DFT results

When SrO3 (Aea2) (+4.5% shear strain between [100] and [010]) is calculated with r2SCAN, the average nearest-neighbor distance is 1.714 angstrom, the shortest O–neighbor distance in the first coordination shell is 1.449 angstrom and the maximum distance from O to its first-shell neighbors is 1.451 angstrom.